Calculated properties

| formula | space group | theory | result |
|---|---|---|---|
| NaSi3As3 | P63/m | r2SCAN+rVV10 | shear modulus μ 9 GPa; elastic modulus (E) 23 GPa |
| LiRhZnSi | No. 216 | r²SCAN | cell volume per atom 12.7 Å³ per atom |
| YHf₂VO₈ | No. 23 | r²SCAN | cell volume per atom 11.6 Å³ per atom |
| Ir4Ga3Ge4 | R-3m | r²SCAN | magnetic moment 0.00 μ_B/atom |